Calculations on K2CoWO2(PO4)2 [P41212] with r2SCAN+U shifted to the HSE06 gap yield a direct absorption edge (α = 1 μm⁻¹) of 3.67 eV, a calculated E_onset − Eg of 0.03 eV, a direct absorption edge (α = 10 μm⁻¹) of 4.56 eV, an absorption coefficient at 589 nm from direct transitions of 0.00 per μm and a η_max of an ideal 0.5 μm thick solar cell (direct transitions only) of 0.6 %.

With r2SCAN shifted to the HSE06 gap, we obtain for Sr2Mg(BO3)2 [R-3m] a direct absorption edge (α = 1 μm⁻¹) of 7.26 eV, a calculated E_onset − Eg of 1.07 eV, a direct absorption edge (α = 10 μm⁻¹) of 7.81 eV, an absorption coefficient at 589 nm from direct transitions of 0.00 per μm and a η_max of an ideal 0.5 μm thick solar cell (direct transitions only) of 0.0 %.

With r2SCAN+rVV10 shifted to the HSE06 gap, we obtain for C12H16MoO7P [P-1] a direct absorption edge (α = 1 μm⁻¹) of 3.19 eV, a calculated E_onset − Eg of 0.01 eV, a direct absorption edge (α = 10 μm⁻¹) of 3.31 eV, an absorption coefficient at 589 nm from direct transitions of 0.00 per μm and a η_max of an ideal 0.5 μm thick solar cell (direct transitions only) of 2.3 %.

Calculations on CoGeO3 (cobalt metagermanate) [C2/c] with r2SCAN+U shifted to the HSE06 gap yield a direct absorption edge (α = 1 μm⁻¹) of 3.98 eV, a calculated E_onset − Eg of 1.05 eV, a direct absorption edge (α = 10 μm⁻¹) of 4.80 eV, an absorption coefficient at 589 nm from direct transitions of 0.00 per μm and a η_max of an ideal 0.5 μm thick solar cell (direct transitions only) of 0.4 %.

With r2SCAN+U shifted to the HSE06 gap, we obtain for Ni3(AsO4)2 (trinickel bis(arsenate)) [P-1] a direct absorption edge (α = 1 μm⁻¹) of 4.64 eV, a calculated E_onset − Eg of 0.54 eV, a direct absorption edge (α = 10 μm⁻¹) of 4.92 eV, an absorption coefficient at 589 nm from direct transitions of 0.00 per μm and a η_max of an ideal 0.5 μm thick solar cell (direct transitions only) of 0.0 %.

With r2SCAN+rVV10 shifted to the HSE06 gap, we obtain for HfHCl3 [Ima2] a direct absorption edge (α = 1 μm⁻¹) of 5.21 eV, a calculated E_onset − Eg of 0.29 eV, a direct absorption edge (α = 10 μm⁻¹) of 5.32 eV, an absorption coefficient at 589 nm from direct transitions of 0.00 per μm and a η_max of an ideal 0.5 μm thick solar cell (direct transitions only) of 0.0 %.

Calculations on C4H7N2O3PZn [P212121] with r2SCAN+rVV10 shifted to the HSE06 gap yield a direct absorption edge (α = 1 μm⁻¹) of 6.04 eV, a calculated E_onset − Eg of 0.00 eV, a direct absorption edge (α = 10 μm⁻¹) of 6.07 eV, an absorption coefficient at 589 nm from direct transitions of 0.00 per μm and a η_max of an ideal 0.5 μm thick solar cell (direct transitions only) of 0.0 %.

Calculations on P4S10 [P-1] with r2SCAN+rVV10 shifted to the HSE06 gap yield a direct absorption edge (α = 1 μm⁻¹) of 3.48 eV, a calculated E_onset − Eg of 0.13 eV, a direct absorption edge (α = 10 μm⁻¹) of 3.69 eV, an absorption coefficient at 589 nm from direct transitions of 0.00 per μm and a η_max of an ideal 0.5 μm thick solar cell (direct transitions only) of 1.4 %.

With r2SCAN+rVV10 shifted to the HSE06 gap, we obtain for C5H4NI [Fdd2] a direct absorption edge (α = 1 μm⁻¹) of 4.67 eV, a calculated E_onset − Eg of 0.06 eV, a direct absorption edge (α = 10 μm⁻¹) of 4.71 eV, an absorption coefficient at 589 nm from direct transitions of 0.00 per μm and a η_max of an ideal 0.5 μm thick solar cell (direct transitions only) of 0.0 %.

Calculations on Zn2B2O5 [P-1] with r2SCAN shifted to the HSE06 gap yield a direct absorption edge (α = 1 μm⁻¹) of 6.25 eV, a calculated E_onset − Eg of 0.50 eV, a direct absorption edge (α = 10 μm⁻¹) of 7.68 eV, an absorption coefficient at 589 nm from direct transitions of 0.00 per μm and a η_max of an ideal 0.5 μm thick solar cell (direct transitions only) of 0.0 %.

With r2SCAN+rVV10 shifted to the HSE06 gap, we obtain for GdCl3 (gadolinium trichloride) [Cmcm] a direct absorption edge (α = 1 μm⁻¹) of 4.84 eV, a calculated E_onset − Eg of 0.28 eV, a direct absorption edge (α = 10 μm⁻¹) of 5.51 eV, an absorption coefficient at 589 nm from direct transitions of 0.00 per μm and a η_max of an ideal 0.5 μm thick solar cell (direct transitions only) of 0.0 %.

Calculations on C10H16O4S2 [P-1] with r2SCAN+rVV10 shifted to the HSE06 gap yield a direct absorption edge (α = 1 μm⁻¹) of 4.88 eV, a calculated E_onset − Eg of 0.13 eV, a direct absorption edge (α = 10 μm⁻¹) of 5.31 eV, an absorption coefficient at 589 nm from direct transitions of 0.00 per μm and a η_max of an ideal 0.5 μm thick solar cell (direct transitions only) of 0.0 %.

Calculations on Sr3Sc2(SeO3)6 [R-3c] with r2SCAN shifted to the HSE06 gap yield a direct absorption edge (α = 1 μm⁻¹) of 5.55 eV, a calculated E_onset − Eg of 0.05 eV, a direct absorption edge (α = 10 μm⁻¹) of 5.70 eV, an absorption coefficient at 589 nm from direct transitions of 0.00 per μm and a η_max of an ideal 0.5 μm thick solar cell (direct transitions only) of 0.0 %.

Calculations on K2TlSbCl6 [R3] with r2SCAN shifted to the HSE06 gap+SOC yield a direct absorption edge (α = 1 μm⁻¹) of 2.94 eV, a calculated E_onset − Eg of 0.05 eV, a direct absorption edge (α = 10 μm⁻¹) of 3.61 eV, an absorption coefficient at 589 nm from direct transitions of 0.00 per μm and a η_max of an ideal 0.5 μm thick solar cell (direct transitions only) of 5.1 %.

Calculations on AmVO4 [Fddd] with r2SCAN shifted to the HSE06 gap yield a direct absorption edge (α = 1 μm⁻¹) of 3.11 eV, a calculated E_onset − Eg of 0.02 eV, a direct absorption edge (α = 10 μm⁻¹) of 4.51 eV, an absorption coefficient at 589 nm from direct transitions of 0.00 per μm and a η_max of an ideal 0.5 μm thick solar cell (direct transitions only) of 2.3 %.

Calculations on Mg2MnHfO6 [R3] with r2SCAN+U shifted to the HSE06 gap yield a direct absorption edge (α = 1 μm⁻¹) of 3.71 eV, a calculated E_onset − Eg of 0.11 eV, a direct absorption edge (α = 10 μm⁻¹) of 3.76 eV, an absorption coefficient at 589 nm from direct transitions of 0.00 per μm and a η_max of an ideal 0.5 μm thick solar cell (direct transitions only) of 0.5 %.

With r2SCAN shifted to the HSE06 gap, we obtain for Cs4Be3O5 [C2/c] a direct absorption edge (α = 1 μm⁻¹) of 5.09 eV, a calculated E_onset − Eg of 0.33 eV, a direct absorption edge (α = 10 μm⁻¹) of 5.53 eV, an absorption coefficient at 589 nm from direct transitions of 0.00 per μm and a η_max of an ideal 0.5 μm thick solar cell (direct transitions only) of 0.0 %.

With r2SCAN shifted to the HSE06 gap, we obtain for CePu4O10 [I4/mmm] a direct absorption edge (α = 1 μm⁻¹) of 2.91 eV, a calculated E_onset − Eg of 0.28 eV, a direct absorption edge (α = 10 μm⁻¹) of 3.20 eV, an absorption coefficient at 589 nm from direct transitions of 0.00 per μm and a η_max of an ideal 0.5 μm thick solar cell (direct transitions only) of 5.5 %.

Calculations on KInAs2O7 [P-1] with r2SCAN shifted to the HSE06 gap yield a direct absorption edge (α = 1 μm⁻¹) of 5.14 eV, a calculated E_onset − Eg of 0.35 eV, a direct absorption edge (α = 10 μm⁻¹) of 6.07 eV, an absorption coefficient at 589 nm from direct transitions of 0.00 per μm and a η_max of an ideal 0.5 μm thick solar cell (direct transitions only) of 0.0 %.

With r2SCAN shifted to the HSE06 gap, we obtain for Rb3Tl(SeO4)2 [P-3m1] a direct absorption edge (α = 1 μm⁻¹) of 5.44 eV, a calculated E_onset − Eg of 0.61 eV, a direct absorption edge (α = 10 μm⁻¹) of 5.51 eV, an absorption coefficient at 589 nm from direct transitions of 0.00 per μm and a η_max of an ideal 0.5 μm thick solar cell (direct transitions only) of 0.0 %.

With r2SCAN+rVV10 shifted to the HSE06 gap, we obtain for C6H12O4·H2O [C2] a direct absorption edge (α = 1 μm⁻¹) of 7.77 eV, a calculated E_onset − Eg of 0.35 eV, a direct absorption edge (α = 10 μm⁻¹) of 7.85 eV, an absorption coefficient at 589 nm from direct transitions of 0.00 per μm and a η_max of an ideal 0.5 μm thick solar cell (direct transitions only) of 0.0 %.

Calculations on ZnNbO3F [C2/m] with r2SCAN shifted to the HSE06 gap yield a direct absorption edge (α = 1 μm⁻¹) of 5.53 eV, a calculated E_onset − Eg of 0.12 eV, a direct absorption edge (α = 10 μm⁻¹) of 5.81 eV, an absorption coefficient at 589 nm from direct transitions of 0.00 per μm and a η_max of an ideal 0.5 μm thick solar cell (direct transitions only) of 0.0 %.

With r2SCAN+rVV10 shifted to the HSE06 gap, we obtain for C11H12ClFN2O2 [P-1] a direct absorption edge (α = 1 μm⁻¹) of 3.92 eV, a calculated E_onset − Eg of 0.02 eV, a direct absorption edge (α = 10 μm⁻¹) of 4.08 eV, an absorption coefficient at 589 nm from direct transitions of 0.00 per μm and a η_max of an ideal 0.5 μm thick solar cell (direct transitions only) of 0.1 %.

Calculations on La2O2(O2) [Amm2] with r2SCAN shifted to the HSE06 gap yield a direct absorption edge (α = 1 μm⁻¹) of 4.82 eV, a calculated E_onset − Eg of 0.67 eV, a direct absorption edge (α = 10 μm⁻¹) of 6.03 eV, an absorption coefficient at 589 nm from direct transitions of 0.00 per μm and a η_max of an ideal 0.5 μm thick solar cell (direct transitions only) of 0.0 %.

With r2SCAN+rVV10 shifted to the HSE06 gap, we obtain for CsSrNbS4 [P21/m] a direct absorption edge (α = 1 μm⁻¹) of 3.42 eV, a calculated E_onset − Eg of 0.31 eV, a direct absorption edge (α = 10 μm⁻¹) of 3.55 eV, an absorption coefficient at 589 nm from direct transitions of 0.00 per μm and a η_max of an ideal 0.5 μm thick solar cell (direct transitions only) of 1.6 %.

With r2SCAN+rVV10 shifted to the HSE06 gap, we obtain for C11H17NO [C2] a direct absorption edge (α = 1 μm⁻¹) of 5.20 eV, a calculated E_onset − Eg of 0.16 eV, a direct absorption edge (α = 10 μm⁻¹) of 5.81 eV, an absorption coefficient at 589 nm from direct transitions of 0.00 per μm and a η_max of an ideal 0.5 μm thick solar cell (direct transitions only) of 0.0 %.

With r2SCAN+U+rVV10 shifted to the HSE06 gap, we obtain for CsMnIn2Cl5 [I4/mcm] a direct absorption edge (α = 1 μm⁻¹) of 3.38 eV, a calculated E_onset − Eg of 0.04 eV, a direct absorption edge (α = 10 μm⁻¹) of 4.13 eV, an absorption coefficient at 589 nm from direct transitions of 0.00 per μm and a η_max of an ideal 0.5 μm thick solar cell (direct transitions only) of 1.8 %.

Calculations on SrGa2S4 (strontium gallium sulfide) [Cccm] with r2SCAN shifted to the HSE06 gap yield a direct absorption edge (α = 1 μm⁻¹) of 4.63 eV, a calculated E_onset − Eg of 0.77 eV, a direct absorption edge (α = 10 μm⁻¹) of 4.81 eV, an absorption coefficient at 589 nm from direct transitions of 0.00 per μm and a η_max of an ideal 0.5 μm thick solar cell (direct transitions only) of 0.0 %.

Calculations on CsHS2O7 [P-1] with r2SCAN shifted to the HSE06 gap yield a direct absorption edge (α = 1 μm⁻¹) of 8.54 eV, a calculated E_onset − Eg of 1.04 eV, a direct absorption edge (α = 10 μm⁻¹) of 9.11 eV, an absorption coefficient at 589 nm from direct transitions of 0.00 per μm and a η_max of an ideal 0.5 μm thick solar cell (direct transitions only) of 0.0 %.

Calculations on GeO (germanous oxide) [Imm2] with r2SCAN+rVV10 shifted to the HSE06 gap yield a direct absorption edge (α = 1 μm⁻¹) of 3.49 eV, a calculated E_onset − Eg of 0.30 eV, a direct absorption edge (α = 10 μm⁻¹) of 4.06 eV, an absorption coefficient at 589 nm from direct transitions of 0.00 per μm and a η_max of an ideal 0.5 μm thick solar cell (direct transitions only) of 1.3 %.

With r2SCAN+rVV10 shifted to the HSE06 gap, we obtain for C6H10O5 [P21] a direct absorption edge (α = 1 μm⁻¹) of 6.51 eV, a calculated E_onset − Eg of 0.09 eV, a direct absorption edge (α = 10 μm⁻¹) of 7.69 eV, an absorption coefficient at 589 nm from direct transitions of 0.00 per μm and a η_max of an ideal 0.5 μm thick solar cell (direct transitions only) of 0.0 %.

With r2SCAN+rVV10 shifted to the HSE06 gap, we obtain for NaErCl4 [P2/c] (remark: 4f levels left out) a direct absorption edge (α = 1 μm⁻¹) of 6.40 eV, a calculated E_onset − Eg of 0.15 eV, a direct absorption edge (α = 10 μm⁻¹) of 6.67 eV, an absorption coefficient at 589 nm from direct transitions of 0.00 per μm and a η_max of an ideal 0.5 μm thick solar cell (direct transitions only) of 0.0 %.